Simulation summary

cesium manganese tin fluoride CsMnSnF7 in Cmcm / PBE+U / lattice constant a: 6.672 Å / unit-cell edge length b: 11.50 Å / cell length c: 8.465 Å
Ga5AlN6 in R3, +1% uniaxial strain along [0001] / PBEsol / electron band mass: 0.19 m_e
ordered Hf0.2Ti0.8N in R-3m, +1% isotropic strain within the (0001) plane / GFN1-xTB (tight binding) / E(ε) − E(0): 2.933 meV/atom / mean in-plane normal stress in the tension-positive convention: 3.906 GPa
LiGeTaO5 in C2/c, -1.2% strain applied along the [010] axis / PBE / electron band mass: 1.01 m_e
yttrium gallium phosphide Y3GaP4 in Pm-3m, lattice parameters set to Y3InP4 values / PBEsol / theoretical band gap: 0.00 eV
intermetallic Fe2Pt2Ni in I4mm / revTPSS (remark: doubtful: it includes the strain energy of another functional's geometry) / E_f: -0.07 eV atom⁻¹
ordered Sn0.25Ge0.75Se in Pm / HSE06@PBE / theoretical band gap: 1.07 eV
MnSbO3 in C2/c, spins alternating (100) planes / r2SCAN (remark: doubtful: it includes the strain energy of another functional's geometry) / E − E_FM (FM-initialized reference): 82.68 meV per Mn atom
Sn3SeTe2 in P-3m1, -1.5% biaxial strain in the (0001) plane / PBE (remark: without LO-TO splitting) / highest Γ-point phonon frequency: 140 1/cm
intermetallic Ti2Ta2Ru5Al in Amm2, -2% strain applied along the [001] axis / r2SCAN (remark: doubtful) / N(E) within ~0.2 eV of E_F: 0.287 states/eV per atom
GeTiO3 in R-3 / PBEsol / electron band mass: 1.41 m_e
intermetallic Li4In2PbSn in R-3m / PBEsol / theoretical band gap: 0.00 eV
intermetallic AuAg2Sn in P-6m2 / PBE / E_f: 0.08 eV atom⁻¹
yttrium lead tin oxide Y2PbSnO6 in R32 / PBEsol / electron band mass: 4.35 m_e
hcp Ru in P63/mmc, +1.5% biaxial strain in the (10-10) plane / GFN1-xTB (tight binding) / E(ε) − E(0): 9.621 meV/atom / mean in-plane normal stress in the tension-positive convention: 6.702 GPa
hexagonal WSi2 in P6222 / PBEsol / bulk modulus B_0: 235 GPa [observed: WSi2 (I4/mmm): bulk modulus 222 GPa]